DFT results

| Formula | System | Functional | Remark | Result |
|---|---|---|---|---|
| clean molybdenum (110) surface | reaction MoCl5 → MoCl4* + Cl* at a full inhibitor layer of C6H6 (bound by C6H6 → C6H5* + ½ H2; 2.6 per nm²), less one molecule per cell,, surface cell area 1.54 nm² | r2SCAN+rVV10 | not checked against measurements | reaction energy from the separated reactants to the adsorbed products -6.33 eV |
| the reaction CH3CNHCH2* → CH3CNHCH* + H* on Ru(10-15) | - | r2SCAN+rVV10//rev-vdW-DF2 | not checked against measurements | reaction energy at infinite separation of the adsorbed species -0.37 eV |